Q: What does r²SCAN on HSE06 geometries give for Sn on Hf's site next to W on Hf's site in monoclinic HfO2 (P21/c) (charge +1, spin 1/2, about C1 symmetry, nucleus: O with 1 W at 1.93 Å and 2 Hf at 2.17 Å, 1.93 Å from the atom with the most spin)?
A: The net spin on the atom (in its Voronoi cell) is 0.034 electrons.